First-principles data

crystal	symmetry	functional	remark	CBM effective mass [m_e]
triclinic Se5S4	P1	PBEsol+D3	-	0.21
monoclinic Zn5S3Te2	C2	r2SCAN meta-GGA	-	0.16
monoclinic Zr3Hf2S10	C2/m	r2SCAN+D3(BJ)	doubtful: differences from other cells or methods may come from unequal k-meshes, smearings or other settings	0.67
monoclinic CdMg5SeTe5	Cm	DFT (PBEsol)	-	0.17